In₂TiAlSbAs₃ (No. 8); PBEsol; net spin moment 0.12 Bohr magnetons per atom
MgNiCr4O8 (F-43m); PBE (remark: doubtful); electronic DOS in a window of about ±0.4 eV centered on the Fermi energy 0.324 states/eV per atom; DOS spin polarization near EF 99.17 %; maximum atom-resolved spin moment 2.775 μ_B
Ge₂VSbTe₅ (No. 156); LDA; Fermi-level density of states 0.497 states/eV per atom; DOS spin polarization near EF 93.76 %; maximum atom-resolved spin moment 2.234 μ_B
intermetallic MnFe₄Ni₁₁ (No. 8), (010)-plane biaxial strain: +2.4%, cell clamped out of plane; PBE; net spin moment 1.35 Bohr magnetons per atom